Computed values

With DFT (PBEsol), we obtain for tetragonal ordered In0.75Ga0.25Se in I422 (biaxial ε∥ = +1.2%, (110) plane) an a of 7.803 angstrom, a lattice constant c of 6.772 angstrom, a density of 5.882 g cm⁻³, an average nearest-neighbour interatomic distance of 2.794 angstrom, a shortest Se–neighbor distance in the first coordination shell of 2.622 angstrom and a d_max from Se to its first coordination shell of 2.627 angstrom.
With DFT (PBEsol), we obtain for monoclinic GaAlB2N4 in Cm (ordered Cm structure with 46% unlike-atom pairs) an a of 10.68 angstrom, a b of 2.862 angstrom, a lattice constant c of 4.945 angstrom, a density of 4.321 g cm⁻³ and an average nearest-neighbour interatomic distance of 1.645 angstrom.
Calculations on Ga7PAs6 in R3m (-2.4% biaxial strain in the (0001) plane) with DFT (PBE) yield an a of 3.943 angstrom, a lattice constant c of 69.98 angstrom, a density of 5.121 g cm⁻³, an average nearest-neighbour interatomic distance of 2.430 angstrom, a shortest Ga–neighbor distance in the first coordination shell of 2.385 angstrom and a d_max from Ga to its first coordination shell of 2.486 angstrom.
Calculations on tetragonal Tb2Fe2Cd in P4/mbm with DFT (PBE) yield an a of 7.214 angstrom and a lattice constant c of 4.017 angstrom.
Calculations on monoclinic PtNiCu2 in C2/m (under 4.5 GPa pressure) with DFT (PBE) yield an a of 8.602 angstrom, a b of 2.657 angstrom, a lattice constant c of 4.430 angstrom, a density of 12.75 g cm⁻³, an average nearest-neighbour interatomic distance of 2.540 angstrom and a shortest Ni–neighbor distance in the first coordination shell of 2.544 angstrom.
With DFT (PBE), we obtain for trigonal ordered Ga0.5Al0.5N in P3m1 (biaxial ε∥ = -1.2%, (0001) plane) an a of 3.134 angstrom, a lattice constant c of 15.51 angstrom, a density of 4.710 g cm⁻³, an average nearest-neighbour interatomic distance of 1.915 angstrom, a shortest Ga–neighbor distance in the first coordination shell of 1.934 angstrom and a d_max from Ga to its first coordination shell of 1.982 angstrom.
Calculations on monoclinic Sc2InAlN4 in C2/m (+1.6% strain applied along the [100] axis) with DFT (PBE) yield an a of 10.52 angstrom, a b of 3.177 angstrom, a lattice constant c of 5.508 angstrom, a density of 5.291 g cm⁻³, an average nearest-neighbour interatomic distance of 2.175 angstrom and a shortest In–neighbor distance in the first coordination shell of 2.259 angstrom.
With DFT (PBEsol), we obtain for trigonal InGaAlSb3 in P3m1 an a of 4.430 angstrom, a lattice constant c of 10.86 angstrom, a density of 5.192 g cm⁻³, an average nearest-neighbour interatomic distance of 2.681 angstrom, a shortest Ga–neighbor distance in the first coordination shell of 2.658 angstrom and a d_max from Ga to its first coordination shell of 2.688 angstrom.
With DFT (PBEsol), we obtain for orthorhombic Fe3Co7 in Amm2 (biaxial ε∥ = +2%, (001) plane) an a of 4.125 angstrom, a b of 2.500 angstrom, a lattice constant c of 20.92 angstrom, a density of 8.931 g cm⁻³, an average nearest-neighbour interatomic distance of 2.428 angstrom and a shortest Fe–neighbor distance in the first coordination shell of 2.433 angstrom.
With DFT (PBEsol), we obtain for monoclinic CrMnPGe in Cm (remark: doubtful) an a of 5.064 angstrom, a b of 2.923 angstrom, a lattice constant c of 6.720 angstrom, a density of 7.030 g cm⁻³, an average nearest-neighbour interatomic distance of 2.319 angstrom and a conventional unit cell angle β of 90.21 degrees.
Calculations on Zr4Nb2CN5 in Pm with DFT (PBEsol) yield an a of 5.536 angstrom, a b of 3.190 angstrom, a lattice constant c of 7.790 angstrom, a density of 7.637 g cm⁻³, an average nearest-neighbour interatomic distance of 2.229 angstrom and a conventional unit cell angle β of 90.27 degrees.
With DFT (PBE), we obtain for Tb3Al in Pm-3m (-1% uniaxial strain along [111]) an a of 4.728 angstrom, a density of 7.917 g cm⁻³, an average nearest-neighbour interatomic distance of 3.330 angstrom, a shortest Al–neighbor distance in the first coordination shell of 3.330 angstrom, a d_max from Al to its first coordination shell of 3.356 angstrom and an average transverse strain of 0.135 %.
With PBE+U, we obtain for orthorhombic AgCuVO3 in Pnna an a of 5.399 angstrom, a b of 6.006 angstrom and a lattice constant c of 8.539 angstrom.
With DFT (r2SCAN), we obtain for Ag2CuSn in Pmm2 an a of 4.653 angstrom, a b of 5.947 angstrom, a lattice constant c of 5.007 angstrom, a density of 9.541 g cm⁻³ and an average nearest-neighbour interatomic distance of 2.842 angstrom.
Calculations on TaW2MoSe8 in Pmm2 (-2% biaxial strain in the (010) plane) with PBE+D3(BJ) yield an a of 3.252 angstrom, a b of 12.75 angstrom, a lattice constant c of 5.637 angstrom, a density of 9.065 g cm⁻³, an average nearest-neighbour interatomic distance of 2.531 angstrom and a shortest Mo–neighbor distance in the first coordination shell of 2.524 angstrom.
Calculations on monoclinic Pb4SSe2Te in Cm (biaxial ε∥ = -0.75%, (100) plane) with DFT (PBEsol) yield an a of 14.51 angstrom, a b of 4.307 angstrom, a lattice constant c of 7.449 angstrom, a density of 8.300 g cm⁻³, an average nearest-neighbour interatomic distance of 3.013 angstrom and a shortest Se–neighbor distance in the first coordination shell of 3.036 angstrom.